First-principles data

With vdW-DF3-opt1, we obtain for the (001) surface of RbAuCdS2 (Pcca) (7.0 Å film) (remark: doubtful: it includes the strain energy of another functional's geometry) a surface energy γ of 0.5 J/m2.

Calculations on the (11-20) surface plane of Be6NiZn (R-3m, No. 166) (5.5 Å thin film) with r²SCAN yield a surface energy γ of 1.8 J/m2.

Calculations on the (110) surface plane of Sc3RuPt2 (P4/mmm, No. 123) (4.6 Å thin film) with PET-OMAD-S (machine-learned potential) yield a surface energy γ of 1.5 J/m2.

Calculations on the (010) surface plane of ordered Zr0.5Ti0.5N (C2/m, No. 12) (4.7 Å thin film) with r²SCAN yield a surface energy γ of 2.9 J/m2.

With r²SCAN, we obtain for the (010) surface plane of Cr2NiB2 (Immm, No. 71) (10.8 Å thin film) a surface energy γ of 3.5 J/m2.

With HSE06, we obtain for the (11-20) surface of HgAsP (R3m) (7.0 Å film) (remark: doubtful: it includes the strain energy of another functional's geometry) a surface energy γ of 0.3 J/m2.

With r²SCAN, we obtain for the (001) surface plane of beta-TiCu4 (6.4 Å thin film) a surface energy γ of 2.0 J/m2.

With PBEsol, we obtain for the (100) surface plane of Y4ScSb5 (I4/m, No. 87) (14.4 Å thin film) a surface energy γ of 0.9 J/m2.

With WC, we obtain for the (010) surface plane of Sn2GeSiO8 (Imm2, No. 44) (9.7 Å thin film) (remark: doubtful: it includes the strain energy of another functional's geometry) a surface energy γ of 1.3 J/m2.

Calculations on the (010) surface plane of Rb2Pd3S4 (Fddd, No. 70) (8.0 Å thin film) with PBEsol yield a surface energy γ of 0.9 J/m2.

With PBEsol, we obtain for the (110) surface plane of V2CrCo (P4/mmm, No. 123) (6.1 Å thin film) a surface energy γ of 3.0 J/m2.

Calculations on the (100) surface plane of WRh2Cu (I4/mmm, No. 139) (5.8 Å thin film) with WC (remark: doubtful: it includes the strain energy of another functional's geometry) yield a surface energy γ of 3.1 J/m2.

Calculations on the (110) surface of TiIrCoAl (P4mm) (10.6 Å film) with HSE03 (remark: doubtful: it includes the strain energy of another functional's geometry) yield a surface energy γ of 1.7 J/m2.

With WC, we obtain for the (001) surface plane of HoAu2 (I4/mmm, No. 139) (4.5 Å thin film) (remark: doubtful: it includes the strain energy of another functional's geometry) a surface energy γ of 1.1 J/m2.

Calculations on the (001) surface plane of TiTaO4 (P2/c, No. 13) (5.0 Å thin film) with HSE06 (remark: doubtful: it includes the strain energy of another functional's geometry) yield a surface energy γ of 1.3 J/m2.

With r²SCAN+rVV10, we obtain for the (11-20) surface plane of ordered LaAs0.5Sb0.5 (P6_3/mmc, No. 194) (11.0 Å thin film) a surface energy γ of 1.1 J/m2.

Calculations on the (100) surface plane of Y4Ga2O (I4/mmm, No. 139) (4.5 Å thin film) with MACE-MPA-0 (machine-learned potential) (remark: doubtful: the cells may differ in a second way, such as a distortion that only some of them made, so their differences needn't come from the stated change) yield a surface energy γ of 0.9 J/m2.

With HSEsol, we obtain for the (100) surface of HfTi2C3 (I4/mmm) (9.4 Å film) (remark: doubtful: it includes the strain energy of another functional's geometry) a surface energy γ of 3.9 J/m2.

Calculations on the (110) surface plane of cubic NaO3Cl (9.3 Å thin film) with HISS (remark: doubtful: it includes the strain energy of another functional's geometry) yield a surface energy γ of 0.3 J/m2.

Calculations on the (11-20) surface plane of Mg2Cd3S4Se (R3m, No. 160) (4.1 Å thin film) with HSE06 yield a surface energy γ of 0.4 J/m2.

With r²SCAN, we obtain for the (100) surface plane of Rb2AgNbSe4 (Fddd, No. 70) (7.5 Å thin film) (remark: doubtful: it includes the strain energy of another functional's geometry) a surface energy γ of 0.9 J/m2.

With MACE-MPA-0 (machine-learned potential), we obtain for the (010) surface plane of double perovskite Ca2CrSbO6 (11.0 Å thin film) a surface energy γ of 1.3 J/m2.

With PET-OMAD-S+D3(BJ) (machine-learned potential), we obtain for the (010) surface plane of In2GaP2As (Cm, No. 8) (8.2 Å thin film) a surface energy γ of 0.9 J/m2.

Calculations on the (10-10) surface of Zr2Ni4ZnAl (P-3m1) (7.0 Å film) with MS-B86bl (remark: doubtful: it includes the strain energy of another functional's geometry) yield a surface energy γ of 2.4 J/m2.

With WC, we obtain for the (101) surface of Sc4AgZn (P4/mmm) (9.4 Å film) (remark: doubtful: it includes the strain energy of another functional's geometry) a surface energy γ of 1.7 J/m2.

Calculations on the (110) surface plane of TaIrGe (F-43m, No. 216) (8.4 Å thin film) with r²SCAN+D3(BJ) yield a surface energy γ of 2.9 J/m2.

With PBEsol, we obtain for the (10-10) surface of Mg3ZrCu4 (R-3m) (3.8 Å film) a surface energy γ of 1.5 J/m2.

With r²SCAN, we obtain for the (10-11) surface of AlB2-type TiB2 (P6/mmm) (10.1 Å film) a surface energy γ of 3.3 J/m2.

With HISS, we obtain for the (101) surface plane of Y4ScS4 (I4/m, No. 87) (9.1 Å thin film) (remark: doubtful: it includes the strain energy of another functional's geometry) a surface energy γ of 1.1 J/m2.

With HSE06, we obtain for the (001) surface of YMoN3 (C2/c) (8.6 Å film) (remark: doubtful: it includes the strain energy of another functional's geometry) a surface energy γ of 1.5 J/m2.

With PET-OMat-S (machine-learned potential), we obtain for the (100) surface of PtIn5 (P21/m) (8.3 Å film) a surface energy γ of 0.4 J/m2.

As measured, Cu0.6Au0.4 (alloy) has a mean surface energy of 0.93 J/m² (1123 K). Calculations on the (0001) surface plane of Au2Cu3 (R-3m, No. 166) (14.3 Å thin film) with PET-MAD-S 1.6 (machine-learned potential) yield a surface energy γ of 1.3 J/m2.